Computed values

Ra₂NdFeO₅ (Ima2, No. 46) by r²SCAN+U -> first-step weight loss due to O₂ release 3.3 %